First-principles data

H2 adsorbed on amorphous Si3N4 with 4.3 NH2 and 4.3 NH per nm², coverage 0.86 per nm², intact
functional: rev-vdW-DF2//r2SCAN+rVV10
remark: not checked against measurements; one small patch, and a learned potential made the glass; the surface is metastable, as it has a lower form
adsorption energy (negative if bound): -0.10 eV

monoclinic InGaZnO₄ [#10], Ta substituting for Ga, host with row-type Ga–Zn order, defect in charge state q = +2
functional: r2SCAN
remark: such values missed their lab check
initial-state O 1s binding-energy shift from the perfect crystal (one atom 1.8 Å from the defect's centre): 1.53 eV
initial-state O 1s binding-energy shift from the perfect crystal (one atom 1.9 Å from the defect's centre, the lower in value of 2 sorts there): 1.26 eV
initial-state O 1s binding-energy shift from the perfect crystal (mean over 2 atoms 1.9 Å from the defect's centre, the higher in value of 2 sorts there): 1.52 eV
initial-state O 1s binding-energy shift from the perfect crystal (one atom 2.1 Å from the defect's centre): 1.41 eV

fluorine-on-oxygen substitutional defect in amorphous indium-gallium-zinc oxide (In:Ga:Zn molar ratio of 2:3:1)
functional: r2SCAN
remark: a learned potential made the glass; not checked against measurements
standard deviation over sites of the reaction energy of filling the O vacancy (from ½F2, charge 0 when empty and +1 when filled, Fermi level at the conduction band minimum): 0.46 eV
standard deviation over sites of the reaction energy of filling the O vacancy (from ½F2, charge +2 when empty and +1 when filled, Fermi level at the conduction band minimum): 0.48 eV

amorphous In-Zn oxide (In:Zn = 1:1), O atom (bonded to 2 In and 2 Zn; 2.36 Å from the defect) at interstitial H (charge -1; as H on metal; nearest metals Zn at 1.6 Å, In at 2.1 Å, In at 2.3 Å, Zn at 2.6 Å and Zn at 3.1 Å)
functional: r2SCAN
remark: not checked against measurements; a learned potential made the glass; usually not the lowest form at this charge; includes a lasting rearrangement of the glass; without the cell's charged background, about 0.2 eV higher per unit of positive charge; with the core hole its sign may differ
initial-state O 1s binding-energy shift (relative to its element's mean in the defect-free film): 0.13 eV
initial-state O 1s binding-energy shift (relative to the same atom without the defect): -0.10 eV

Ga-doped tetragonal (P42/nmc) Hf₀.₅Zr₀.₅O₂ with Ga on 6.25% of cation sites and compensating vacancies on 1.56% of O sites, ε_xx = ε_yy = -1% referred to the polar phase's (111) plane, this phase's own lowest-energy orientation, one SQS realization, Hf₁₅Zr₁₅Ga₂O₆₃
functional: PBEsol
remark: not checked against measurements; the tetragonal cell is distorted, and is tetragonal only on average
mean optical permittivity: 5.28

fluorine-on-oxygen substitutional defect in In₂O₃ (amorphous), mean over 10 sites with 3 In around the defect's anion, Fermi level at the conduction band minimum, against ½F2 and ½O2
functional: HSE06
remark: a learned potential made the glass; not checked against measurements; some sites trap no further electrons
formation energy (charge +1): -1.58 eV

CH₂CH adsorbed on O-precovered Mo(110) with 8.0 O atoms per nm², in-plane cell area 1.12 nm²
functional: rev-vdW-DF2
remark: this method missed its lab check on clean surfaces; the layer rearranges into a higher form than its reference, and a lower one may exist; an adsorbed state may be short-lived
change in adsorption energy from the clean surface (positive if weaker): 0.84 eV

amorphous indium gallium zinc oxide with an atomic ratio of In:Ga:Zn = 2:1:2, Zn atom (bonded to 4 O; 3.79 Å from the defect) at an O vacancy holding one H (charge -1; as H on metal; the missing O was bonded to 1 In, 1 Ga and 1 Zn; nearest metals Ga at 1.9 Å, Zn at 1.9 Å, In at 2.2 Å, In at 3.5 Å and Ga at 3.5 Å)
functional: LAK on r2SCAN geometries
remark: such values missed their lab check; a learned potential made the glass; it may ionize in a larger cell; metals trap two of the electrons, and in HSE06 such forms are almost never as stable as charge +1; the sign means little, as η is near 1
quadrupole coupling C_Q of ⁶⁷Zn: 14.3 MHz

cubic BN [#216], under [100] uniaxial tensile stress
functional: r2SCAN
remark: past the first instability in r2SCAN
transverse strain (perpendicular to the load and to [010], at 42.5% tensile strain): 1.3 %
transverse strain (perpendicular to the load and to [010], at 45% tensile strain): 1.7 %
transverse strain (perpendicular to the load and to [010], at 47.5% tensile strain): 2.1 %
transverse strain (perpendicular to the load and to [010], at 50% tensile strain): 2.6 %
transverse strain (perpendicular to the load and to [010], at 52.5% tensile strain): 3.1 %

tetragonal (P42/nmc) ZrO2 with uncompensated vacancies on 1.56% of the O sites, clamped to the polar phase's (001) plane at +2% biaxial strain, in its own lowest orientation, Zr32O63 cell
functional: LDA
remark: not checked against measurements; the tetragonal cell is distorted, and is tetragonal only on average
shortest edge of the pseudocubic cell: 5.090 Å
middle edge of the pseudocubic cell: 5.117 Å
longest edge of the pseudocubic cell: 5.317 Å

gaseous GeEt4, name: tetraethylgermane
functional: ωB97M-V//ωB97X-D3(BJ)
remark: not checked against measurements
vertical ionization energy: 9.30 eV
adiabatic ionization energy: 8.33 eV

electron-impact ion-pair formation from gas-phase CF₃CO giving rearranged CF₃C⁺ and O⁻, parent molecule: trifluoroacetyl radical
functional: CCSD(T)//ωB97X-D3(BJ)
remark: not checked against measurements
thermochemical threshold energy at 0 K: 15.11 eV